First-principles data

Cs4Ba3Na5 (space group Amm2)
functional: MS2
density of states within about 0.4 eV of the Fermi level: 1.037 states/eV per atom

L10 PdPt, neutral Pd monovacancy, supercell of 32 atoms
functional: DFT-r2SCAN
density of states within about 0.4 eV of the Fermi level: 1.398 states/eV per atom

SrHg2Si2 (space group Imm2), Al-on-Si substitution (5-fold site), (001) biaxial strain ε_∥ = -1.2% (ordered-cell indexing), 25% Al
functional: DFT-PBEsol
density of states within about 0.4 eV of the Fermi level: 0.313 states/eV per atom

WMoTe4 (space group Pm)
functional: vdW-DF-cx
density of states within about 0.4 eV of the Fermi level: 0.334 states/eV per atom

InGa (space group Pm-3m), neutral In-on-Ga antisite, 32-atom cell
functional: DFT-PBEsol
remark: doubtful
density of states within about 0.4 eV of the Fermi level: 0.480 states/eV per atom

CsAgF3 perovskite (space group I4/mcm), O substituting for F (5-fold site), 8.33% O
functional: TPSS
density of states within about 0.4 eV of the Fermi level: 0.374 states/eV per atom

MnP-type NiSi, Au-on-Ni substitution, 25% Au doping
functional: DFT-PBE
density of states within about 0.4 eV of the Fermi level: 0.372 states/eV per atom

Cu4BiAsP2S4 (space group Pm)
functional: DFT-PBEsol
density of states within about 0.4 eV of the Fermi level: 0.121 states/eV per atom
energy of mixing from Cu4BiAs3S4 and Cu4BiP3S4 in the Pm structure: 4.346 meV/atom

MgYAg (space group P31m), Ca-on-Y substitution, 1 in every 9 substituted
functional: vdW-DF2
density of states within about 0.4 eV of the Fermi level: 0.857 states/eV per atom

tetragonal ZrH2, neutral Zr monovacancy, supercell of 24 atoms
functional: optB86b-vdW
density of states within about 0.4 eV of the Fermi level: 0.256 states/eV per atom

Al4Co (space group P-1)
functional: DFT-PBEsol
density of states within about 0.4 eV of the Fermi level: 0.472 states/eV per atom

TaNb3C4 (space group Pm-3m)
functional: DFT (LDA)
density of states within about 0.4 eV of the Fermi level: 0.336 states/eV per atom
energy of mixing from TaC and NbC in the Fm-3m structure: -2.285 meV/atom

PdCuSi2Ge2 (space group R3m)
functional: r²SCAN+rVV10
density of states within about 0.4 eV of the Fermi level: 0.303 states/eV per atom

BaPt5 (space group P6/mmm), Ag substituting for Pt (6-fold site), 3.33% Ag
functional: DFT-r2SCAN
remark: doubtful: the average over energy may be far from the value at the Fermi level itself, and can even change the other way
density of states within about 0.4 eV of the Fermi level: 0.646 states/eV per atom

WAl12 (space group Im-3)
functional: DFT-PBEsol
density of states within about 0.4 eV of the Fermi level: 0.337 states/eV per atom

MoRu2Al (space group Fm-3m), W-on-Mo substitution, 1 in every 8 substituted
functional: DFT-PBEsol
remark: doubtful
density of states within about 0.4 eV of the Fermi level: 0.749 states/eV per atom

Nb2AsP (space group Cm), Hf-on-Nb substitution (site 5 of 6), 5.56% Hf doping
functional: RPBE
density of states within about 0.4 eV of the Fermi level: 0.304 states/eV per atom

RuNiAl4 (space group R-3m), Pd-on-Ru substitution, 1 in every 4 substituted
functional: DFT-PBE
density of states within about 0.4 eV of the Fermi level: 0.470 states/eV per atom

Cu (space group Fm-3m)
functional: DFT (LDA)
density of states within about 0.4 eV of the Fermi level: 0.285 states/eV per atom

rutile RhO2, Sb-on-Rh substitution, 1 in every 8 substituted
functional: DFT-r2SCAN
density of states within about 0.4 eV of the Fermi level: 0.487 states/eV per atom

Hf3ZnN (space group Cmcm)
functional: revPBE
density of states within about 0.4 eV of the Fermi level: 0.586 states/eV per atom

ZrAlN2 (space group P-3m1), C-on-N substitution, 25% C doping
functional: DFT-r2SCAN
density of states within about 0.4 eV of the Fermi level: 0.191 states/eV per atom

NiAl7 (space group P-1)
functional: DFT-PBEsol
density of states within about 0.4 eV of the Fermi level: 0.422 states/eV per atom

Li2AuP (space group P6_3/mmc), Mg-on-Au substitution, 25% Mg doping
functional: revPBE
density of states within about 0.4 eV of the Fermi level: 0.124 states/eV per atom

Co2ZrSi2 (space group I4/mmm)
functional: MS2
density of states within about 0.4 eV of the Fermi level: 0.419 states/eV per atom

HfZr2TiN4 (space group R3m)
functional: DFT-PBE
density of states within about 0.4 eV of the Fermi level: 0.350 states/eV per atom

Ta3Nb3C4N2 (space group C2)
functional: DFT-r2SCAN
density of states within about 0.4 eV of the Fermi level: 0.397 states/eV per atom

LaB6 (space group Pm-3m)
functional: RPBE
remark: doubtful
density of states within about 0.4 eV of the Fermi level: 0.134 states/eV per atom

GaAlNAs (space group R3m), Pb-on-Ga substitution, 1 in every 7 substituted
functional: DFT-PBE
density of states within about 0.4 eV of the Fermi level: 0.230 states/eV per atom

Ga3PAsSb (space group P3m1)
functional: DFT-r2SCAN
density of states within about 0.4 eV of the Fermi level: 0.026 states/eV per atom

Hf3TiN4 (space group Pm-3m), neutral H in an interstitial position, supercell of 32 atoms
functional: r²SCAN+rVV10
density of states within about 0.4 eV of the Fermi level: 0.343 states/eV per atom

HfTi3N2 (space group Pmn21)
functional: SCAN
density of states within about 0.4 eV of the Fermi level: 0.475 states/eV per atom